Crystal & Case & Functional & Remark & Cation interlayer distance d_1,2, counted from the surface and averaged over the two sides of the slab [angstrom] & Cation interlayer distance d_2,3, counted from the surface and averaged over the two sides of the slab [angstrom] & Cation interlayer distance d_3,4, counted from the surface and averaged over the two sides of the slab [angstrom] & Cation interlayer distance d_4,5, counted from the surface and averaged over the two sides of the slab [angstrom] & Cation interlayer distance d_5,6, counted from the surface and averaged over the two sides of the slab [angstrom] \\
\hline
freestanding HfO2 membrane with (110) faces and 10 cation layers, derived from the monoclinic P21/c polymorph & unpassivated & r2SCAN+rVV10 & not checked against measurements & 1.259 & 2.250 & 1.436 & 2.138 & 1.477 \\